[r2SCAN+rVV10] clean Au(100) surface after uptake of 11.9 Br atoms/nm², removal of one surface atom as AuBr2(g), 1.34 nm² supercell (remark: not checked against measurements; a rebuilt layer, which a real surface needn't reach; an upper bound): ΔE_removal at the most favorable site found, with any ligands drawn from the surface = 2.44 eV
[LAK + Landauer transport] asymmetric 52.2° grain boundary (5 -11 3)/(-5 -9 7) (Σ31) in CsCl-type RhAl (remark: the same calculation in r2SCAN missed its lab check on pure metals' clean boundaries; may depend on the cell's size; a form of nearly equal energy has another resistance; may not be converged): RA product = 5.24 fΩ m², mean electron reflection probability for incidence from the (5 -11 3) grain = 68.9 %, mean electron reflection probability for incidence from the (-5 -9 7) grain = 68.0 %, area-normalized Landauer conductance = 0.1306 ×10¹⁵ S/m²
[DFT-PBEsol] TiAl3-type TaPd3, r2SCAN-optimized geometry: ρ₀λ product along a (constant mean free path approximation) = 14.0 ×10⁻¹⁶ Ω m², product of bulk resistivity and electron mean free path for current along c, with constant mean free path = 17.6 ×10⁻¹⁶ Ω m², ρ_0λ from the directionally averaged conductivity in the constant-mean-free-path approximation = 15.1 ×10⁻¹⁶ Ω m²
[one-shot HSE06 on r2SCAN+rVV10 orbitals and geometries] unsupported (001) nanosheet comprising 6 cationic layers of t-ZrO2 (P42/nmc), NH3 adsorbed on both surfaces at 2 per 26 Å² each, indexed to lattice parameters 3.6, 3.6 and 5.2 Å (remark: not checked against measurements; it may have no barrier to the lower form; sensitive to the arrangement of H; only metastable; the k-mesh can miss a band edge): mean ionization potential (IP) of the top and bottom surfaces = 5.22 eV
[RPBE//rev-vdW-DF2] cyclo-CCCH2CH2CH(O)CH adsorption structure on Ru(0001) (remark: the same calculation in rev-vdW-DF2 missed its lab check): reaction energy to form it from the gases H2O, CH4 and H2 = 7.99 eV
[RPBE//rev-vdW-DF2] C2H6 adsorbed on the Mo/N-terminated (001) surface of β-Mo2N (remark: the same calculation in rev-vdW-DF2 missed its lab check): ΔE_ads (negative for stable adsorption) = 0.25 eV, formation energy with CH4(g) and H2(g) as reference states = 1.07 eV
[B3LYP-D4/C-PCM] first saddle point along the Nb–O bond-breaking path for NbO(OH)2-ONbO(OH)2 (Nb2O5 cluster model) + HF + H3O⁺ in water, 3 further explicit waters, etchant at 1 mol/L, its parts already together, a path on which the metal first binds the new group; at this point: Nb-F forms and H transfer: Nb–O(leaving group) distance = 2.102 Å, imaginary frequency (absolute value) = 698 1/cm, d(Nb–F) of the forming bond = 2.453 Å, ∠(forming bond, bond to LG) = 59 °
[scalar-relativistic r2SCAN] free pair of neutral iron and gallium atoms, lowest-lying electronic state obtained: splitting between the two lowest-energy electron configurations found (R = 0.3 Å) = 0.52 eV, splitting between the two lowest-energy electron configurations found (R = 0.8 Å) = 0.81 eV, splitting between the two lowest-energy electron configurations found (R = 0.9 Å) = 0.44 eV, splitting between the two lowest-energy electron configurations found (R = 1 Å) = 0.50 eV, splitting between the two lowest-energy electron configurations found (R = 1.1 Å) = 0.77 eV, splitting between the two lowest-energy electron configurations found (R = 1.2 Å) = 0.34 eV